Calculated properties

Compound  Space group  System  Method  Remark  Result
substitutional Sn on the Ta site in amorphous Ta75Si25  -  average over sites  PBEsol on r2SCAN geometries  not checked against measurements; a learned potential made the glass; only 2 sites gave a value; sites were chosen for an easy hop of the host's atom  binding energy to a neighbouring Ta vacancy (positive if they attract) 0.27 eV
P21/c HfO2 with 6.25% of the cations replaced by Mg and 12.5% by Ta  -  unstressed, disorder represented by a single Hf26Ta4Mg2O64 quasirandom cell  r2SCAN+rVV10  not checked against measurements  mean optical permittivity 4.63
the 180° domain wall on (10-10) in wurtzite Ga0.750In0.250N  -  the zigzag inversion boundary IDB*, one random arrangement of 216 sites  r2SCAN+rVV10  not checked against measurements  wall energy 290 mJ/m²; mean barrier for the wall to move one step, held flat 520 mJ/m²
HZO  Pc  Ge_Hf center, polar orthorhombic phase, Hf and Zr in alternate (001) planes, charge 0, atom: Hf with 7 O at 2.01 to 2.30 Å, 3.7 Å from the defect  HSE06 ΔSCF on r2SCAN geometries  such values missed their lab check, which had only other elements; the frozen core may make Hf's shifts 10 to 20% too large  core-level Hf 4f binding-energy shift (relative to the perfect crystal) -0.29 eV
amorphous phase of Si4O5N2  -  one CO molecule  transition-state theory on r2SCAN on r2SCAN+rVV10 geometries  not checked against measurements; a learned potential made the glass; for the intact gas, which may also react with the glass; uncertain by an order of magnitude or more; a real film may be far more permeable  log10 of the permeability in mol/(m s Pa) (dilute gas, 25 °C, median over 5 cells) -47.7; log10 of the permeability in mol/(m s Pa) (dilute gas, 200 °C, median over 5 cells) -35.8; log10 of the permeability in mol/(m s Pa) (dilute gas, 400 °C, median over 5 cells) -29.7; log10 of the permeability in mol/(m s Pa) (dilute gas, 900 °C, median over 5 cells) -23.5
the reactant complex of the gas-phase protolysis InCl3 + CH3OH → In(CH3O)Cl2 + HCl  -  singlet  ωB97M-V//ωB97X-D3(BJ)  not checked against measurements  enthalpy at 298 K relative to the separated reactants -92.7 kJ/mol
anatase TiO2 supercell of 8 formula units with 1 Mg and 2 Ta substituting for Ti  -  lowest-energy configuration found, relaxed at zero stress, space group Cm, ideal anatase axes a ≤ b, single domain, clamped, 0 K  DFT-PBEsol  the same calculation in r2SCAN+rVV10 missed its lab check; the cell is polar, so this may be a frozen ferroelectric's response  permittivity between fields of ±1 MV/cm (along b) 74.3; polarization induced by 1 MV/cm (along b, in the stiffer sense) 6.36 μC/cm²; energy density stored at 1 MV/cm (along b, in the stiffer sense) 2.77 J/cm³; polarization induced by 1 MV/cm (along b, in the softer sense) 6.62 μC/cm²; energy density stored at 1 MV/cm (along b, in the softer sense) 2.89 J/cm³
c-[C(CC)CCCCHCH]* → CCHCHC(CC)CC* on Ru(10-11)  -  -  optB88-vdW//rev-vdW-DF2  not checked against measurements  reaction energy (each species adsorbed separately) -0.69 eV
the aqueous oxidation of the Si-H bond of Si(NH2)3-H (a cluster model of hydrogen-rich nitride or polysilazane) by HO2⁻  -  3 further explicit waters, etchant at 1 mol/L, multistep oxidation  ωB97M-V/SMD//B3LYP-D4  this method missed its lab check; the change with temperature is unreliable; probably too high, as this functional overestimates saddles with a long O-O bond  Gibbs energy barrier at 80 °C (largest rise from the reactants or any minimum reached first) 80.1 kJ/mol; log10 of the Eyring rate per bond in s⁻¹ (80 °C, 1 mol/L of etchant) 1.0
gaseous CH3CCl3  -  name: 1,1,1-trichloroethane  B2GP-PLYP-D3(BJ)//ωB97X-D3(BJ)  not checked against measurements  adiabatic ionization energy (the cation is in loosely held pieces) 10.50 eV; adiabatic electron affinity (the anion is in loosely held pieces) 0.88 eV; anion vertical detachment energy (the anion is in loosely held pieces) 3.92 eV
gaseous Ti(NH2)2(NMe2)  -  name: diamido(dimethylamido)titanium  B2GP-PLYP-D3(BJ)//ωB97X-D3(BJ)  not checked against measurements  vertical ionization energy 5.93 eV; adiabatic ionization energy 5.86 eV
wurtzite Al0.67Sc0.33N co-doped with Ca on 4.17% of cation sites and O on 4.17% of anion sites  -  unstressed, disorder represented by a single Al30Sc16Ca2N46O2 quasirandom cell  r2SCAN+rVV10  -  mean Born effective charge of N (perpendicular to c) -2.77 e; mean Born effective charge of N (along c) -2.93 e; mean Born effective charge of O (perpendicular to c) -2.30 e; mean Born effective charge of O (along c) -2.54 e